Calculations on Ba₅Fe₄S₁₁ (Pmn2₁) with r2SCAN+rVV10 yield a m_e* along c of 3.7 m_0.

With r²SCAN, we obtain for tetragonal strontium hafnate (I4/mcm) an electron eff. mass (ab plane) of 0.79 m_0 and a m_e* along c of 0.47 m_0.